Simulation summary

r²SCAN predicts that K2IO6N in R3, #146 has an electronic dielectric constant of 2.42, a min. optical phonon freq. (Γ point) of 64 cm^-1, a highest phonon frequency at Γ with the non-analytical term correction of 1421 cm^-1 and an average frequency ω_avg of the polar lattice vibrations of 99 cm^-1. r²SCAN predicts that Hf2SeS5 in Pm has an electron band mass of 0.21 m0.